First-principles data

formula	system	functional	remark	chlorine–tantalum bond distance to the surface [angstrom]	H···acceptor distance of the hydrogen bond accepted from O [angstrom]	height above the topmost non-hydrogen atom of the adsorbate-free surface [angstrom]
amorphous Ta2O5 with a surface OH density of 4.7 nm⁻²	Cl atom (bonded to Ta of the surface; accepting an H bond from O) of reacted HCl (split into Cl (on Ta) and H (on O)), adsorbed at a surface density of 0.79 × 10¹⁴ per cm²	r2SCAN+rVV10	one small patch, and a learned potential made the glass; the surface is metastable, as it has a lower form; other products may be lower	2.52	2.24	-0.7